When a (110)-oriented surface of M-yttrium orthotantalate (space group C2/c) (14.2 Å film) is calculated with LDA (remark: doubtful: it includes the strain energy of another functional's geometry), the surface energy is 1.32 J/m2.
We ran PBEsol on a (101)-oriented surface of VRh (space group P4/mmm) (6.5 Å film) and found that its surface energy is 2.65 J/m2.
When the (001) surface of LaIrO4 (space group P21/c) (3.7 Å film) is calculated with r²SCAN+rVV10, the surface energy is 1.10 J/m2.
When a (010)-oriented surface of PtPd<sub>5</sub>GeSi<sub>2</sub> (space group Amm2) (11.2 Å film) is calculated with HSE12s (remark: doubtful: it includes the strain energy of another functional's geometry), the surface energy is 1.42 J/m2.
We ran HSE06 on a (100)-oriented surface of Sr<sub>2</sub>ZnPAs (space group P2<sub>1</sub>/m) (21.1 Å film) and found that its surface energy is 0.39 J/m2.
When a (100)-oriented surface of PdAu<sub>2</sub>Al<sub>6</sub> (space group Immm) (8.5 Å film) is calculated with r²SCAN+SOC, the surface energy is 1.40 J/m2.
We ran SevenNet-0 (machine-learned potential) on a (100)-oriented surface of TlHfS<sub>2</sub>F (space group P2<sub>1</sub>/m) (15.0 Å film) and found that its surface energy is 0.10 J/m2.
When a (11-20)-oriented surface of Ba<sub>2</sub>Pd<sub>6</sub>SiAs (space group R-3m) (10.0 Å film) is calculated with r²SCAN+SOC (remark: doubtful: it includes the strain energy of another functional's geometry), the surface energy is 0.91 J/m2.
We ran HSE06 on a (11-20)-oriented surface of SrCaAu<sub>2</sub>Zn<sub>2</sub> (space group P-3m1) (4.5 Å film) (remark: doubtful: it includes the strain energy of another functional's geometry) and found that its surface energy is 0.75 J/m2.
We ran LDA on a (101)-oriented surface of Zr<sub>4</sub>AuAs (space group P4/mcc) (6.3 Å film) (remark: doubtful: it includes the strain energy of another functional's geometry) and found that its surface energy is 2.00 J/m2.
We ran HSE06 on a (100)-oriented surface of SrPd<sub>2</sub>Sb (space group Pnma) (3.9 Å film) (remark: doubtful: it includes the strain energy of another functional's geometry) and found that its surface energy is 0.88 J/m2.
We ran HSE06 on a (11-20)-oriented surface of CdHg<sub>2</sub>Zn<sub>2</sub>Se<sub>5</sub> (space group R3m) (4.2 Å film) and found that its surface energy is 0.17 J/m2.